1. baddeleyite-type HfO₂, point defect Cᵢ, spin-polarized, total moment 1 μB at charge state +1 and 0 μB at charge state 0: HISS (remark: the host also self-traps holes; from an extrapolated curve; such barriers missed their lab check, and real ones can be far lower) classical capture barrier from the configuration-coordinate curves (hole capture at charge 0) 1.92 eV